Simulation summary

## BaB₂C₅H₂ (C2/m)
r2SCAN meta-GGA results
net moment: 0.00 μB per atom